Calculated properties

[r2SCAN meta-GGA] SrZnSn₂ [P2₁/m], (010) surface, d_slab = 4.5 Å (remark: doubtful: the reference from which the result counts may be unsound): surface energy per unit area = 0.6 J/m²
[GGA-PBEsol] In₃AlN₃As [Pm], neutral In antisite on the As site (In_As), vs. pure elements, 32 atoms/cell: energy of formation = -0.7 eV
[GGA-PBEsol] ScHf₂Pt₉ [P4/mmm], neutral Hf monovacancy (V_Hf), 24-atom simulation cell: N(E) within ~0.4 eV of E_F = 0.620 states/eV per atom
[optPBE-vdW] Ga₄P₃Sb [I-42m], (100) surface, d_slab = 8.4 Å (remark: doubtful: the cells may differ in a second way, such as a distortion that only some of them made, so their differences needn't come from the stated change): work function = 4.9 eV
[r2SCAN meta-GGA] Sc₆ZnIn [P4/mmm], Hg dopant on a Zn site (Hg_Zn), 1 out of 4: N(E) within ~0.4 eV of E_F = 1.334 states/eV per atom
[MGGAC] CaTi₂WO₈ [C2/m] (remark: doubtful): effective mass of electrons = 1.30 m_0
[r2SCAN meta-GGA] Zr4InC2S [P-6m2], (11-20) surface, 5.0 Å film: surface energy per unit area = 2.2 J/m²
[GGA-PBEsol] BaGdO2 [R-3m]: a = 3.545 angstrom, c = 18.52 angstrom, calculated density = 8.071 g/cm³, mean NN distance = 2.474 angstrom, minimum nearest-neighbour distance = 2.368 angstrom